Computed values

Formula	Symmetry	Case	Functional	Remark	Result
Ti2W4CN5	P3m1	neutral Ti vacancy (next to 6 N), 48-atom cell, from the pure elements	HSE06	doubtful: it includes the strain energy of another functional's geometry	defect formation energy 3.1 eV
BaIn2O4	P2_1/m	Pb substituting for In (site 1 of 2), 1 out of 8	MACE-MPA-0 (machine-learned potential)	-	energy of substitution 1.8 eV
pyrochlore Ge2In2O7	-	Pt substituting for In, 1 out of 8	TASK	-	net μ_spin per cell 1 μB; maximum site-projected spin moment 0.659 μB
PdSe2	Pa-3	Na substituting for Pd, 1 in 8	PBEsol	-	energy of substitution -0.4 eV
orthorhombic LaO3Sc	-	-	OFR2	doubtful: it includes the strain energy of another functional's geometry	E_f -3.7 eV per atom
Co2Fe3Mn2	-	slab cut parallel to the (110) plane, ~11 Å thick, indexed on the ordered crystal's axes, outermost Co replaced by Pt	HSE06	-	DOS within ~0.2 eV of EF 0.260 states/eV per atom; spin polarisation near the Fermi level -10.66 %; maximum site-projected spin moment 3.840 μB
B2 TiRu	Pm-3m	As substituting for Ti, 1 in 16	rev-vdW-DF2	doubtful: it includes the strain energy of another functional's geometry	energy of substitution 0.9 eV
S3Sb2	P2_1/c	ultrathin sheet, 2 ML	LDA	-	valence band maximum below the vacuum level 5.8 eV
Co2Ir3La18Ni	P-1	-	HSE06	-	DOS within ~0.4 eV of EF 0.872 states/eV per atom
Au2BaSbSn	I-4m2	-	PBEsol	-	volume 26 Å^3/atom
BaMg2AgIn	I4mm	Zn substituting for Ag, 11.1% Zn	r2SCAN	-	unit cell dimension a 4.883 Å; unit-cell edge length c 11.90 Å; average of the 5 shortest interatomic distances from the doping site 2.834 Å; ΔV_atom/V_atom -0.129 %
BaSc2S3	P-3m1	-	PBEsol	-	bulk modulus 82 GPa